DFT results

| crystal | space group | system | functional | result |
|---|---|---|---|---|
| HfTa2Pt2S10 | P-1 | neutral Pt interstitial, 30-atom cell | r²SCAN+D3(BJ) | density of states within about 0.4 eV of the Fermi level 0.297 states/eV per atom |
| V | Im-3m | Sb substituting for V, 1 in 32 | r²SCAN+SOC | density of states within about 0.4 eV of the Fermi level 1.429 states/eV per atom |
| Ta₃Mo₈ | C2/m, No. 12 | tungsten substituting for tantalum (site 2 of 2), 1 in 9 | PBEsol | density of states within about 0.4 eV of the Fermi level 0.495 states/eV per atom |
| Sr₂CoCuP₂ | P6̄m2, No. 187 | neutral phosphorus vacancy defect (next to 3 Cu), 24-atom cell | r²SCAN+rVV10 | density of states within about 0.4 eV of the Fermi level 0.468 states/eV per atom; spin polarisation near the Fermi level -49.33 %; largest spin moment on one atom 1.288 μB |
| ordered Hf₀.₅Zr₁.₅S₃ | C2/m, No. 12 | - | GFN1-xTB (tight binding) | density of states within about 0.4 eV of the Fermi level 1.962 states/eV per atom |
| TiNb₂Mo | Fm3̄m, No. 225 | - | r²SCAN | density of states within about 0.4 eV of the Fermi level 1.362 states/eV per atom |
| TiNbSi₂As₂ | P4mm, No. 99 | molybdenum substituting for titanium, 1 in 4 | LDA | density of states within about 0.4 eV of the Fermi level 0.293 states/eV per atom |
| ScFe₂GeC | Cmcm, No. 63 | - | PBEsol+SOC | density of states within about 0.4 eV of the Fermi level 0.765 states/eV per atom; largest spin moment on one atom 0.769 μB; largest orbital moment on one atom, in size 0.051 μB |